Al3PAs2 (P3m1), keeping the Ga3PAs2 lattice
functional: PET-OMAD-S (machine-learned potential)
shear modulus (VRH average): 37.90 GPa
Young's modulus (Voigt–Reuss–Hill average): 97.50 GPa
stiffness matrix element C11: 135.1 GPa
stiffness matrix element C12: 51.50 GPa
stiffness matrix element C13: 42.15 GPa
stiffness matrix element C33: 142.8 GPa

TlGaSeTe (C2)
functional: MACE-MPA-0 (machine-learned potential)
shear modulus (VRH average): 8.26 GPa
Young's modulus (Voigt–Reuss–Hill average): 20.59 GPa
Poisson's ratio (Voigt–Reuss–Hill average): 0.247
longitudinal sound speed in the polycrystalline material: 1.988 km/s
v_t (polycrystal): 1.153 km/s
Θ_D (elastic): 119.8 K

Ge2Si3C3Sn2 (R3m)
functional: SevenNet-0 (machine-learned potential)
shear modulus (VRH average): 12.80 GPa
Young's modulus (Voigt–Reuss–Hill average): 36.66 GPa
stiffness matrix element C11: 143.1 GPa
stiffness matrix element C12: 71.33 GPa
stiffness matrix element C13: 57.83 GPa
stiffness matrix element C33: 147.2 GPa

SnGeCO (R3m)
functional: SevenNet-0 (machine-learned potential)
shear modulus (VRH average): 19.53 GPa
Young's modulus (Voigt–Reuss–Hill average): 55.09 GPa
stiffness matrix element C11: 162.3 GPa
stiffness matrix element C12: 146.2 GPa
stiffness matrix element C13: 59.07 GPa
stiffness matrix element C33: 123.0 GPa